First-principles data

When orthorhombic MnFe2NiB2 (Fmm2) is calculated with r2SCAN, the electronic DOS in a window of about ±0.2 eV centered on the Fermi energy is 0.550 states/eV per atom, the spin polarization ratio near the Fermi energy is -10.68 % and the largest atomic spin magnetic moment is 2.577 μ_B.
When hexagonal ZnIn2TiN4 (P-6m2) is calculated with LDA, the electron effective mass is 0.09 m_0.